Computed values

[DFT-HSE06] orthorhombic Ti4GaC2 (Cmcm), neutral gallium-on-carbon antisite defect (GaC), pure-element reservoirs, 42-atom supercell (remark: doubtful: it includes the strain energy of another functional's geometry): formation energy = 3.93 eV
[DFT-HSE06] tetragonal Au8Ag(110) (I4/mmm), 12.2 Å slab: calculated band gap = 0.00 eV
[DFT-PBEsol] rhombohedral Li3CuCl4 (R3m): volume = 19.6 Å³ per atom
[DFT-HSE06] monoclinic Ti5O2(001) (C2/c), 13.4 Å slab (remark: doubtful: it includes the strain energy of another functional's geometry): surface energy = 2.22 J/m²
[DFT-PBEsol] tetragonal MnPt7Si2(100) (I4/mmm), 7.9 Å slab (remark: not the ground state): calculated band gap = 0.00 eV
[DFT-HSE06] Ga3Al5N4P4 (Pm), Hg substituting for Ga (next to 3 N and 1 P), 1 in 6: substitution energy = 1.99 eV
[HSE12s] Mg2NF (I41/amd), (001) surface, 10.0 Å film: calculated band gap = 3.07 eV
[DFT-PBEsol] tetragonal Ti5Mn4Cu (P4/mmm): volume = 13.0 Å³ per atom
[DFT-PBEsol] tetragonal Hf5NbFe4 (P4/mmm): elastic constant C33 = 266.9 GPa, elastic constant C44 = 70.07 GPa, Poisson's ratio (Hill average) = 0.312, longitudinal speed of sound in a polycrystal = 4.652 km/s, transverse speed of sound in a polycrystal = 2.433 km/s, elastic Debye temperature = 323.1 K
[DFT-PBEsol] Mn3Sn, (10-10) thin film, thickness: approx. 9 Å (remark: doubtful): density of states within about 0.2 eV of the Fermi level = 0.974 states/eV per atom, spin polarisation near the Fermi level = -12.04 %, largest spin moment on one atom = 2.551 μB
[DFT-PBEsol] tetragonal ZrNb4Mn5(101) (P4/mmm), 9.0 Å slab: calculated band gap = 0.00 eV
[DFT-r2SCAN] La2PtPd, (11-20) thin film, ~8 Å thick ({110} of the parent cubic lattice), outermost La replaced by Gd (remark: doubtful): density of states within about 0.2 eV of the Fermi level = 0.618 states/eV per atom
[OFR2] orthorhombic AuAg(001) (Pmma), 20.0 Å slab: density of states within about 0.2 eV of the Fermi level = 0.285 states/eV per atom
[PET-OMat-S (machine-learned potential)] rhombohedral PbSnSeTe (R-3m), antimony substitutional on tellurium (SbTe) (next to 6 Pb), 1-in-8 replacement: substitution energy = 1.11 eV
[PET-MAD-S 1.6 (machine-learned potential)] InSbSnS (R3m), (11-20) surface, 7.1 Å film: surface energy = 0.21 J/m²
[r²SCAN+D3(BJ)] Ti4Si2CN (P-3m1): density of states within about 0.4 eV of the Fermi level = 0.383 states/eV per atom